Simulation summary

Formula; System; Functional; Remark; Result
CH₂C(C)C(CH₂)CH₂* dissociation to CH₂C(C)C(CH)CH₂* + H* at the (10-15) surface of ruthenium; -; RPBE//rev-vdW-DF2; not checked against measurements; ΔE_r (each adsorbed species calculated separately) -0.02 eV
CHNH₂* dissociation to CNH₂* + H* at the (111) surface of molybdenum; -; optB88-vdW//rev-vdW-DF2; not checked against measurements; ΔE_r (each adsorbed species calculated separately) -0.58 eV
methylated amorphous SiO2 (a model of SiOCH), with 2.8 Si-CH3 and 1.4 OH per nm²; "reaction [C4H9O3P]H* + MoO2Cl2 → [C4H9O3P]MoO2Cl* + HCl at a full inhibitor layer of butylphosphonic acid (bound by BuPO3H2 + OH* → PC4H10O3* + H2O; 0.7 per nm²), 1.45 nm² cell"; HSE06-D3(BJ)//r2SCAN+rVV10; "not checked against measurements; one patch of a glass that a learned potential made; the slab may have a lower form"; reaction energy from the separated reactants to the separated products -0.26 eV
amorphous Si₃N₄, surface groups: 4.3 NH₂/nm² + 4.3 NH/nm²; "reaction Mo(C6H6)2 → Mo(C6H6)* + C6H6 at a full inhibitor layer of acetic acid (bound by AcOH + NH2* → C2H3O2* + NH3; 4.3 per nm²), less one molecule per cell,, surface cell area 1.16 nm²"; r2SCAN+rVV10; "not checked against measurements; a structure isn't fully relaxed; its edge-sharing tetrahedra may be unusually reactive; one patch of a glass that a learned potential made; the slab has a lower form"; "ΔE_rxn (separated reactants → adsorbed products) 0.59 eV; reaction energy from the separated reactants to the separated products 1.07 eV"